Formula & Symmetry & Case & Functional & Remark & Result & lab value \\
\hline
NaO3Cl & P2_1/m & - & PBEsol & - & softest optical mode frequency at q = 0 (negative if unstable) 31.54 1/cm; mean electronic dielectric constant ε∞ 2.465; long-wavelength refractive index n∞ averaged over polarisation directions 1.570 & NaO3Cl (G0_3, P213): refractive index = 1.5151 (at 589 nm); NaO3Cl (P213): electronic permittivity = 2.26 (square of refractive index, labelled sodium D line) \\
Pd4FePt3 & I4/mmm & - & PET-OMat-S (machine-learned potential) & - & softest optical mode frequency at q = 0 (negative if unstable) 56.38 1/cm & - \\
zinc-blende AlP & F-43m & +2.25% biaxial strain in the (001) plane & GFN1-xTB (tight binding) & - & softest optical mode frequency at q = 0 (negative if unstable) 353.0 1/cm & - \\
WS2 & P6_3/mmc & +2.4% biaxial strain in the (0001) plane & r2SCAN+D3(BJ)-ATM & - & softest optical mode frequency at q = 0 (negative if unstable) 23.02 1/cm & - \\
MoSn2 & P6_222 & +0.8% biaxial strain in the (0001) plane & SevenNet-l3i5 (machine-learned potential) & doubtful: it relaxed to a cell whose proportions differ from the given one's by over 8% & softest optical mode frequency at q = 0 (negative if unstable) -94.21 1/cm & - \\
ScIn3N4 & Pm-3m & - & PBEsol & - & softest optical mode frequency at q = 0 (negative if unstable) 118.2 1/cm & - \\
Cd2SeS & P-4m2 & +1.5% biaxial strain in the (001) plane & PBEsol & - & softest optical mode frequency at q = 0 (negative if unstable) 47.23 1/cm & - \\
RuAl & P4/mmm & on the lattice of RuNi & SevenNet-0 (machine-learned potential) & - & softest optical mode frequency at q = 0 (negative if unstable) 247.8 1/cm & - \\